DFT results

HSE06 hybrid DFT gives Ni2CuAl3 (P-3m1) a theoretical band gap of 0.00 eV. mBEEF gives Hf2GaC (R3m) a theoretical band gap of 0.00 eV. DFT-LDA gives TeO2 (Fdd2) (at 5 GPa) a theoretical band gap of 3.10 eV. When TeO2 (α, P41212) at ambient pressure is measured, the optical gap is 3.75 eV. GGA-PBEsol predicts that stannite-type Cu2CdSnSe4 (+1.5% [001] uniaxial strain) has a theoretical band gap of 0.00 eV. Experimentally, unstrained Cu2CdSnSe4 (tetragonal, I-42m) has a band gap of 0.96 eV. r2SCAN meta-GGA predicts that Lu2CrO6 (I-42m) has a theoretical band gap of 2.44 eV. HSEsol predicts that BaZnGe (P63/mmc) (biaxially strained by +2.4% in the (0001) plane) has a theoretical band gap of 0.00 eV. r²SCAN+rVV10 predicts that CdHg5Te6 (P3m1) (+0.8% [0001] uniaxial strain) has a theoretical band gap of 0.00 eV. r²SCAN0 gives CdZnS2 (R3m) (-2.4% uniaxial strain along [0001]) a theoretical band gap of 3.49 eV.